Crystal & Case & Method & Calculated band gap [eV] \\
\hline
SiGe3H & sheet, with Br for the outermost H & HSE06 & 0.95 \\